DFT results

crystal & space group & system & functional & remark & surface formation energy [J m⁻²] & lab value \\
\hline
MoIrCuAl$_{6}$(100) slab & I4mm & 8.0 Å thick & DFT-LDA & - & 1.53 & - \\
Al$_{2}$GaAs$_{3}$(010) slab & Imm2 & 6.1 Å thick & SCAN & doubtful: it includes the strain energy of another functional's geometry & 0.94 & - \\
rock-salt ZrN & Fm-3m & (001) surface, 4.6 Å film & SevenNet-0 (machine-learned potential) & - & 1.12 & - \\
TiMo(110) slab & C2/m & 9.8 Å thick & PET-OMat-S (machine-learned potential) & - & 2.26 & - \\
ordered TiSi$_{0.5}$Ge$_{0.5}$(010) slab & P$\bar{6}$m2 & 5.2 Å thick & optB88-vdW & doubtful: it includes the strain energy of another functional's geometry & 1.87 & - \\
HfTiO4 & C2/m & (100) surface, 15.1 Å film & rSCAN & doubtful: it includes the strain energy of another functional's geometry & 1.16 & - \\
Mg5Cd & C2/m & (010) surface, 9.5 Å film & PET-OMAD-S (machine-learned potential) & - & 0.76 & - \\
Ag & Fm-3m & (111) surface, 14.0 Å film & SCC-DFTB (tight binding) & - & 1.04 & Ag (Fm-3m): mean surface energy = 1.14 J/m² (crystal-vapour) \\
Sc$_{2}$AlN$_{3}$(001) slab & I4/mmm & 6.5 Å thick & DFT-LDA & doubtful: it includes the strain energy of another functional's geometry & 1.27 & - \\
rammelsbergite (NiAs$_{2}$) & Pnnm & (010) facet, 8.6 Å thick & PET-OMat-S (machine-learned potential) & - & 0.89 & - \\
L12 Pd3Sn & Pm-3m & (111) surface, 9.3 Å film & PET-MAD-S 1.6 (machine-learned potential) & - & 1.28 & - \\
ordered Mg$_{0.6}$Zn$_{0.4}$O(001) slab & Immm & 15.1 Å thick & PET-OMAD-S (machine-learned potential) & - & 1.67 & - \\
ordered Na$_{1.5}$Li$_{1.5}$Sb(11$\bar{2}$0) slab & P3m1 & 12.7 Å thick & PBE+D3 & doubtful: it includes the strain energy of another functional's geometry & 0.48 & - \\
InGa2As3 & I-4m2 & (100) surface, 4.2 Å film & RPBE & doubtful: it includes the strain energy of another functional's geometry & 0.33 & - \\
rock-salt PbTe & Fm-3m & (001) surface, 13.1 Å film & DFT (PBEsol) & - & 0.23 & - \\
TiPtSi$_{2}$(100) slab & Pmn2$_{1}$ & 3.6 Å thick & DFT (PBE) & - & 1.42 & - \\
AlH3 & Pnnm & (010) surface, 3.7 Å film & SevenNet-0+D3(BJ) (machine-learned potential) & - & 0.50 & - \\
hexagonal GeSb$_{2}$Te$_{4}$(10$\bar{1}$1) slab & - & 11.2 Å thick & DFT (PBE) & - & 0.22 & - \\
AgAl & P-6m2 & (11-20) surface, 7.4 Å film & PET-MAD-S 1.6 (machine-learned potential) & - & 1.03 & - \\
TaW2 & P-3m1 & (10-10) surface, 7.9 Å film & EAM (force field) & - & 2.82 & - \\
GdPt$_{3}$(111) slab & Pm$\bar{3}$m & 9.4 Å thick & MACE-MPA-0 (machine-learned potential) & - & 1.37 & - \\
MgHgZnTe$_{3}$(11$\bar{2}$0) slab & P3m1 & 11.2 Å thick & r2SCAN meta-GGA & - & 0.25 & - \\
bronze-phase TiO$_{2}$(001) slab & - & 12.5 Å thick & rigid-ion Morse (force field) & - & 0.66 & TiO2 (rutile, P42/mnm): mean surface energy = 2.2 J/m² (calorimetry) \\
CaZn$_{2}$AsSb(11$\bar{2}$0) slab & P3m1 & 8.5 Å thick & MACE-MPA-0 (machine-learned potential) & - & 0.53 & - \\
Pt2Mo-type VNi2 & Immm & (010) surface, 5.3 Å film & DFT-LDA & - & 3.75 & - \\
In4AlP3Sb2 & Cm & (010) surface, 8.5 Å film & revPBE+D3(BJ) & doubtful: it includes the strain energy of another functional's geometry & 0.75 & - \\
delta-AuSn(10$\bar{1}$0) slab & - & 7.5 Å thick & SevenNet-l3i5 (machine-learned potential) & - & 0.32 & - \\
Sn$_{2}$Sb$_{2}$SeTe$_{4}$(010) slab & Cm & 6.1 Å thick & DFT (PBE) & doubtful: it includes the strain energy of another functional's geometry & 0.09 & - \\
ordered AlP$_{0.25}$As$_{0.25}$Sb$_{0.5}$(11$\bar{2}$0) slab & R3m & 10.5 Å thick & MACE-MPA-0 (machine-learned potential) & - & 0.50 & - \\
ordered Cd$_{0.5}$Zn$_{0.5}$Se$_{0.5}$Te$_{0.5}$(11$\bar{2}$0) slab & R3m & 6.3 Å thick & Stillinger-Weber (force field) & - & 0.64 & - \\
α-Ti & P63/mmc & (0001) surface, 4.6 Å film & DFT (PBEsol) & - & 2.03 & Ti (P63/mmc): mean surface energy = 1.7 J/m² \\
In$_{2}$PBi(11$\bar{2}$0) slab & R3m & 6.6 Å thick & PET-MAD-S 1.6 (machine-learned potential) & - & 0.43 & - \\